First-principles data

Crystal; Case; Method; Remark; Energy relative to the polar Pca21 film [meV per formula unit]
polar orthorhombic (Pca21) HfO2 with Gd on 12.5% of the cation sites and compensating vacancies on 3.12% of the O sites; clamped to the polar phase's (111) plane at +2% biaxial strain, in its own lowest orientation, one quasi-random Hf28Gd4O62 cell; r2SCAN; not checked against measurements; 0.0
Er-doped m-ZrO2 (P21/c), 6.25 cat% Er, with 1.56% compensating O vacancies; clamped to the polar phase's (001) plane at +2% biaxial strain, in its own lowest orientation, one quasi-random Zr30Er2O63 cell; r2SCAN; not checked against measurements; -74.5
antipolar o-HfO2 (Pbca) with 6.25% Gd cation substitution compensated by 1.56% vacancies on the O sublattice; clamped to the polar phase's (111) plane at +3% biaxial strain, in its own lowest orientation, one quasi-random Hf30Gd2O63 cell; r2SCAN; not checked against measurements; -1.9
Y-doped, O-deficient tetragonal HfO2 (P42/nmc) with Y on 6.25% of cation sites and compensating vacancies on 1.56% of O sites; clamped to the polar phase's (111) plane at -1% biaxial strain, in its own lowest orientation, one quasi-random Hf30Y2O63 cell; r²SCAN+rVV10; "this method missed its lab check; the tetragonal cell is distorted, and is tetragonal only on average"; 34.6
antipolar o-Hf0.5Zr0.5O2 (Pbca) with 6.25% Mg cation substitution compensated by 3.12% vacancies on the O sublattice; clamped to the polar phase's (111) plane at 0% biaxial strain, in its own lowest orientation, one quasi-random Hf15Zr15Mg2O62 cell; r²SCAN+rVV10; not checked against measurements; -12.9